Calculated properties

PBEsol ΔSCF on r2SCAN geometries gives aluminum substituting for boron neighboring silicon substituting for boron in h-BN (at the measured lattice, charge -1, atom: Al with 4 N at 1.74 to 2.09 Å, part of the defect) (remark: such values missed their lab check, which had only other elements) a ΔE_B(Al 2p) relative to Al_B (q = 0) of -0.57 eV.
r2SCAN ΔSCF on HSE06 geometries predicts that an Al atom (bonded to 4 O at 1.76 to 1.82 Å; 2.7 Å from the defect's centre; 3.1 Å into the amorphous Al2O3 from the interface) at an O vacancy (charge +2; 4.2 Å into the amorphous Al2O3 from the interface) in a stack of amorphous ZrO₂/amorphous Al₂O₃ heterostructure (remark: atoms' shifts narrowly missed their lab check; one small model of the interface; includes a wider rearrangement of the stack; the frozen core made Al's shifts 12% off in test molecules) has an Al 2p BE shift (reference: mean peak position inside the amorphous Al₂O₃, defect absent) of 0.23 eV.
r2SCAN ΔSCF on HSE06 geometries predicts that an Al atom (bonded to 1 H at 1.67 Å and 4 O at 1.82 to 1.93 Å; bonded to the added H; 2.0 Å into the amorphous Al2O3 from the interface at the Ga face (0001) of GaN) at an O vacancy with added 2 H (charge 0; 0.7 Å into the amorphous Al2O3 from the interface at the Ga face (0001) of GaN) in a stack of Al₂O₃/GaN(0001) stack (remark: atoms' shifts narrowly missed their lab check; one small model of the interface; the glass has partly ordered; the frozen core made Al's shifts 12% off in test molecules) has an Al 2p BE shift (reference: mean peak position inside the amorphous Al₂O₃, defect absent) of -0.47 eV.
HSE06 ΔSCF predicts that an Al atom (bonded to 4 O at 1.73 to 1.84 Å and 1 F at 2.10 Å; bonded to the added F; 2.8 Å into the amorphous Al2SiO5 from the interface at the Ga face (0001) of GaN) at a Ga dangling bond (backed by three N) with added F (charge 0; 0.2 Å into the GaN from the interface at the Ga face (0001) of GaN) in a stack of Al2SiO5 on GaN(0001) (remark: atoms' shifts narrowly missed their lab check; one small model of the interface; the frozen core made Al's shifts 12% off in test molecules) has an Al 2p BE shift (reference: mean peak position inside the amorphous Al₂SiO₅, defect absent) of -1.10 eV.
PBEsol ΔSCF on HSE06 geometries gives an Al atom (bonded to 1 O at 1.77 Å, 1 F at 1.79 Å and 2 N at 1.86 to 1.89 Å; bonded to the added F; 0.6 Å into the Al0.25Ga0.75N from the interface at the Ga face (0001) of Al0.25Ga0.75N) at an N vacancy with added F (charge 0; 0.6 Å into the Al0.25Ga0.75N from the interface at the Ga face (0001) of Al0.25Ga0.75N) in a stack of Al₂O₃/Al₀.₂₅Ga₀.₇₅N(0001) stack (remark: atoms' shifts narrowly missed their lab check; one small model of the interface; the glass has partly ordered; the frozen core made Al's shifts 12% off in test molecules) a ΔE_B(Al 2p) with respect to the mean E_B inside the Al₀.₂₅Ga₀.₇₅N without the defect of 0.98 eV, an initial-state contribution to the Al 2p core-level shift relative to the mean line position inside defect-free Al₀.₂₅Ga₀.₇₅N of 0.69 eV and a final-state shift ΔE_fin(Al 2p) relative to the defect-free Al₀.₂₅Ga₀.₇₅N interior mean of 0.29 eV.
PBEsol ΔSCF on HSE06 geometries predicts that an Al atom (bonded to 1 H at 1.65 Å and 3 O at 1.71 to 1.74 Å; bonded to the added H; 2.3 Å into the amorphous Al2O3 from the interface) at an O vacancy with added 2 H (charge +2; 3.0 Å into the amorphous Al2O3 from the interface) in a stack of amorphous Al₂O₃/amorphous SiO₂ heterostructure (remark: atoms' shifts narrowly missed their lab check; one small model of the interface; the frozen core made Al's shifts 12% off in test molecules) has a ΔBE (Al 2p, same atom, with defect minus without) of 1.10 eV, a contribution of initial-state effects to the aluminum 2p XPS shift compared with the same atom without the defect of 1.30 eV and a final-state (screening) contribution to the Al 2p binding energy shift relative to the same atom in the defect-free structure of -0.20 eV.
PBEsol ΔSCF on HSE06 geometries gives an Al atom (bonded to 4 N at 1.80 to 2.00 Å; 1.8 Å from the defect's centre; 1.3 Å into the Al0.25Ga0.75N from the interface at the N face (000-1) of Al0.25Ga0.75N) at an N dangling bond (backed by two Al and one Ga) (charge -1; 0.9 Å into the Al0.25Ga0.75N from the interface at the N face (000-1) of Al0.25Ga0.75N) in a stack of Si₃N₄/Al₀.₂₅Ga₀.₇₅N system (polar Al₀.₂₅Ga₀.₇₅N orientations) (remark: atoms' shifts narrowly missed their lab check; one small model of the interface; the frozen core made Al's shifts 12% off in test molecules) a ΔE_B(Al 2p) with respect to the mean E_B inside the Al₀.₂₅Ga₀.₇₅N without the defect of -0.37 eV, an initial-state contribution to the Al 2p core-level shift relative to the mean line position inside defect-free Al₀.₂₅Ga₀.₇₅N of -0.39 eV and a final-state shift ΔE_fin(Al 2p) relative to the defect-free Al₀.₂₅Ga₀.₇₅N interior mean of 0.02 eV.
PBEsol ΔSCF on HSE06 geometries predicts that an Al atom (bonded to 5 O at 1.78 to 1.98 Å; 6.4 Å from the defect's centre; 2.1 Å into the amorphous Al2O3 from the interface) at interstitial H (charge -1; 2.3 Å into the amorphous HfO2 from the interface) in a stack of amorphous HfO₂/amorphous Al₂O₃ heterostructure (remark: atoms' shifts narrowly missed their lab check; one small model of the interface; the frozen core made Al's shifts 12% off in test molecules) has an Al 2p BE shift (reference: mean peak position inside the amorphous Al₂O₃, defect absent) of -0.01 eV, an initial-state contribution to the Al 2p core-level shift relative to the mean line position inside defect-free amorphous Al₂O₃ of 0.12 eV and a total minus initial-state Al 2p BE shift, both measured from the mean line inside the amorphous Al₂O₃ with the defect absent of -0.13 eV.